With HSE06 hybrid DFT, we obtain for Hf2Ti3Pt [R-3m] an elastic constant C33 of 239.2 GPa, an elastic constant C44 of 82.53 GPa, a ν_H of 0.297, a polycrystalline longitudinal sound velocity of 4.734 km s⁻¹, an aggregate shear-wave velocity V_S of 2.542 km s⁻¹ and a θ_D from elastic constants of 320.5 K.
Calculations on CsCl-type CoFe (-1.2% biaxial strain in the (110) plane) with DFT (PBEsol) yield a computed E_gap of 0.00 eV. Experiment gives unstrained CoFe (phase not stated) a band gap of 0 eV (metallic, no gap).
With DFT-LDA, we obtain for Pd7Sb [Fm-3m] a computed E_gap of 0.00 eV.
Calculations on GeSnS3Te [P3m1] (-1% biaxial strain in the (0001) plane) with r2SCAN+D3(BJ) yield a unit-cell edge length a of 3.582 Å, a unit cell dimension c of 12.29 Å, a calculated density of 5.046 g/cm^3, an average nearest-neighbor distance ⟨d_NN⟩ of 2.564 Å, a min. Sn–1NN distance of 2.545 Å and a maximum distance from Sn to its first-shell neighbors of 2.545 Å.